Calculated properties

W substituting for Cu at the (112)[1-10] symmetric tilt grain boundary in θ-CuAl2, one solute atom per 0.83 nm² | GGA-PBEsol (remark: not checked against measurements) | segregation energy from a substitutional site in bulk CuAl2 (negative if bound) (most stable site) -0.85 eV
Cl on an Al site at the Al-terminated θ-CuAl2(001)/Ta-terminated WC-type TaN(0001) coincidence interface, 1 solute per 1.08 nm², 3:15 surface unit cell match, twist angle 15°, TaN strain 0.1% and -3.7% | GGA-PBEsol (remark: not checked against measurements; an idealized interface, with no sites tried inside the TaN; the solute relaxes over 1 Å off that site) | segregation energy from a substitutional site in bulk CuAl2 (negative if bound) (most stable site) -1.53 eV
Al-terminated θ-CuAl2(001)/O-terminated α-quartz SiO2(0001) coincidence interface with Ti on the Al site, 1 solute per 1.08 nm², 3:5 surface unit cell match, twist angle 15°, SiO2 strain 3.5% and -0.4% | GGA-PBEsol (remark: not checked against measurements; an idealized interface, with no sites tried inside the SiO2; the partner has distorted) | segregation energy from a substitutional site in bulk CuAl2 (negative if bound) (most stable site) -0.21 eV
substitutional Mg at the Cu site of the coincident-site heterointerface between Al-terminated θ-phase CuAl2(001) and a two-layer graphene stack, one solute atom per 1.08 nm², matched at 3:20 surface cells, rotated by 15°, graphene strained by 3.5% and -0.4% | rev-vdW-DF2 (remark: not checked against measurements; an idealized interface, with no sites tried inside the graphene; the solute relaxes over 1 Å off that site) | segregation energy from a substitutional site in bulk CuAl2 (negative if bound) (most stable site) -0.27 eV